We ran DFT-r2SCAN on a (011) slab of m = 8 monophosphate tungsten bronze W4O10(PO4) (2 O termination above 2 O and W2O2) and found that its surface energy per unit area is 1.8 J m-2.
When an oxygen vacancy defect (Vac_O) in Ba2Si3O8 (dibarium trisilicate) in P21, No. 4 (Wyckoff 2a (0.5, 0.36, 0.71), at the chemical potential limit that most favors the defect) is calculated with r2SCAN with HSE06 band edges (remark: further charges may be stable), the defect formation energy at the valence band maximum (q = 0) is 0.85 eV.
When a neutral iridium vacancy defect (Vac_Ir) in Y5Ir2O12 in C2/m, No. 12 (Ir-rich chemical potentials) is calculated with DFT-r2SCAN, the ΔEf without atomic relaxation is 6.63 eV.
When a nitrogen-on-oxygen substitution (N_O) in LiNbO2 (lithium niobite) in R3m, No. 160 (Wyckoff 3a (0, 0, 0.59), at the chemical potential limit that most favors the defect) is calculated with r2SCAN with HSE06 band edges, the defect formation energy at the valence band maximum (q = 0) is 1.26 eV and the defect formation energy at the valence band maximum (q = -1) is 1.30 eV.
When a neutral copper vacancy defect (Vac_Cu) in CuPS3 in P42/mnm, No. 136 (Cu-rich chemical potentials) is calculated with DFT-r2SCAN, the ΔEf without atomic relaxation is 1.19 eV.
When BiInS2 in C2/m, No. 12 is calculated with r2SCAN+rVV10, the shortest In–S distance is 2.55 Å and the shortest Bi–S distance is 2.70 Å.
When the AgMgAlF6(0001) surface in P-31c, No. 163 (a half-occupied layer of Ag termination above 3 F, from the bulk band edges) is calculated with DFT-HSE06, the E_vac − E_VBM is 6.8 eV.
We ran DFT-HSE06 on a defect pair of an iron-on-gallium substitution and a phosphorus-on-nitrogen substitution (Fe_Ga–P_N) in GaN (gallium mononitride) and found that its total magnetization for charge state q = +1 is 4 μB, its total magnetization for charge state q = 0 is 5 μB and its total magnetization for charge state q = -1 is 4 μB.
When the GaCrSnO6(100) surface in P42nm, No. 102 (3 O termination above GaCrSn) is calculated with DFT-r2SCAN, the work function Φ is 6.9 eV.
When lithium in an interstitial position (Li_i) in SiO2 (silicon(IV) oxide) in C2221, No. 20 is calculated with r2SCAN with HSE06 band edges (remark: further charges may be stable), the charge-state transition level (1+/0) referenced to the VBM is 5.78 eV and the charge-state transition level (1+/0) under the CBM is 1.71 eV.
When the Cu2CdSnSeS3(20-1) surface in Cm, No. 8 (CdSnS2 termination above Cu2SeS, from the bulk band edges) is calculated with DFT-HSE06, the EA is 4.5 eV.
When the (100) surface of ScTi2Ga4 in I4/mmm (ending in 2 Ga over ScTi2) is calculated with DFT-r2SCAN, the μ_loc (topmost Ti atoms) is 0.41 μB.